Computed values

Q: What does r²SCAN-D4//ωB97X-D3(BJ) give for the gas-phase dissociative electron attachment e⁻ + Co(acac)(C2H4) → Co(C2H4) + acac⁻ (acac: acetylacetonato) (remark: not checked against measurements; a ground state's spin is unsure)?
A: The thermochemical threshold energy at 0 K is 2.06 eV.

Task: estimate the PBE0-D3(BJ)//ωB97X-D3(BJ) result for the gas-phase dissociative ionization e⁻ + GeH3(hmds) → GeH2(hmds)⁺ + H + 2 e⁻ (hmds: bis(trimethylsilyl)amido) (remark: not checked against measurements).
Answer: thermochemical threshold energy at 0 K 9.56 eV